First-principles data

Task: estimate the r2SCAN result for a (101) slab of AgNb3O8 [No. 72] (terminated by half a plane of O, with 2 O beneath).
Answer: direction-averaged surface stress (tensile positive) 2.2 N/m